* Ca3SeF4 in R-3m: DFT-r2SCAN magnetic moment 0.0 Bohr magnetons per atom
* rhombohedral CaMnHf2Se6 in R-3m, rhombohedral: DFT-r2SCAN (remark: the magnetic order is undecided) magnetic moment 0.0 Bohr magnetons per atom
* tetragonal Sr3IrO5 in P4/mbm, tetragonal: DFT-r2SCAN (remark: the magnetic order is undecided) magnetic moment 0.0 Bohr magnetons per atom
* trigonal PtSi2P4 in P-3m1, trigonal: r2SCAN+rVV10 magnetic moment 0.0 Bohr magnetons per atom
* triclinic YbMnSiO5 in P-1, triclinic: DFT-r2SCAN (remark: the magnetic order is undecided) magnetic moment 0.1 Bohr magnetons per atom
* monoclinic SrLa3SbSe4 in P21/m, monoclinic: DFT-r2SCAN magnetic moment 0.0 Bohr magnetons per atom
* Sn2GeSi in C2/c: DFT-r2SCAN magnetic moment 0.0 Bohr magnetons per atom
* tetragonal AgMg2InTe4 in I-4, tetragonal: r2SCAN+rVV10 magnetic moment 0.0 Bohr magnetons per atom
* tetragonal AuBS2 in I-42d, tetragonal: DFT-r2SCAN magnetic moment 0.0 Bohr magnetons per atom
* cubic K4Ba4Ti3SnRu4O24 in P-43m, cubic: DFT-r2SCAN magnetic moment 0.0 Bohr magnetons per atom
* orthorhombic Y3ScSi3 in Cmcm, orthorhombic: DFT-r2SCAN (remark: the magnetic order is undecided) magnetic moment 0.0 Bohr magnetons per atom
* orthorhombic K2AgSb in Cmcm, orthorhombic: DFT-r2SCAN magnetic moment 0.0 Bohr magnetons per atom
* Li5MgNi2ScIrO10 in C2: DFT-r2SCAN magnetic moment 0.0 Bohr magnetons per atom
* trigonal Sr2Zn2TiN4 in P-3m1, trigonal: DFT-r2SCAN magnetic moment 0.0 Bohr magnetons per atom
* SrY2ZnO5 in P21/m: DFT-r2SCAN magnetic moment 0.0 Bohr magnetons per atom
* Ba3Si2B6O16 in P-1: DFT-r2SCAN magnetic moment 0.0 Bohr magnetons per atom
* tetragonal CaZnZrS4 in P4122, tetragonal: DFT-r2SCAN magnetic moment 0.0 Bohr magnetons per atom
* triclinic Sn3Se7 in P1, triclinic: r2SCAN+rVV10 magnetic moment 0.0 Bohr magnetons per atom
* orthorhombic Zn2GaSbN4 in Pmn21, orthorhombic: r2SCAN+rVV10 magnetic moment 0.0 Bohr magnetons per atom
* monoclinic Nb2Mn2Al in C2/m, monoclinic: DFT-PBEsol (remark: the magnetic order is undecided) magnetic moment 0.0 Bohr magnetons per atom
* cubic Sn6SiO8 in F-43m, cubic: r2SCAN+rVV10 magnetic moment 0.0 Bohr magnetons per atom
* monoclinic CoNi3Si4 in Pm, monoclinic: DFT-r2SCAN magnetic moment 0.0 Bohr magnetons per atom
* monoclinic HfAsN3 in C2/m, monoclinic: DFT-r2SCAN magnetic moment 0.0 Bohr magnetons per atom
* InRhTiO5 in P1: DFT-r2SCAN magnetic moment 0.0 Bohr magnetons per atom
* tetragonal NbCoC in P4/mmm, tetragonal: DFT-r2SCAN (remark: the magnetic order is undecided) magnetic moment 0.5 Bohr magnetons per atom
* orthorhombic Bi2Se3 in Pnma: r2SCAN+D4 magnetic moment 0.0 Bohr magnetons per atom
* monoclinic LaCo2F7 in P21/c, monoclinic: r2SCAN+U magnetic moment 0.0 Bohr magnetons per atom
* Ti2AuZnSb3 in P3m1: r2SCAN+rVV10 magnetic moment 0.0 Bohr magnetons per atom
* trigonal Mn3Zn2Ge5 in P3, trigonal: DFT-r2SCAN magnetic moment 0.9 Bohr magnetons per atom
* rhombohedral BeSi2Sb2 in R-3m, rhombohedral: r2SCAN+rVV10 magnetic moment 0.0 Bohr magnetons per atom
* BaFeSi4O10 in P21212: r2SCAN+U (remark: the magnetic order is undecided) magnetic moment 0.2 Bohr magnetons per atom
* InCr2BS6 in Pna21: r2SCAN+rVV10 magnetic moment 0.0 Bohr magnetons per atom